Task: estimate the r2SCAN+rVV10//rev-vdW-DF2 result for the reaction RuH(PF2)2(PF3)* → RuH(PF2)(PF3)* + PF2* on Ru(0001) (remark: this method puts whole depositions too far uphill).
Answer: reaction energy (each species adsorbed separately) 0.19 eV

Task: estimate the RPBE//rev-vdW-DF2 result for the reaction SiFCH3* → CH3* + SiF* on Mo(110) (remark: not checked against measurements).
Answer: reaction energy (each species adsorbed separately) -0.66 eV